{"compound": "amorphous InGaZnO4 of low density (5.24 g/cm³)", "system": "Zn atom (bonded to 3 O at 1.87 to 1.96 Å), defect-free, quenched sample 3", "method": "HSE06 on r2SCAN geometries", "remark": "such values missed their lab check; a learned potential made the glass", "quadrupole coupling C_Q of ⁶⁷Zn [MHz]": 46.9}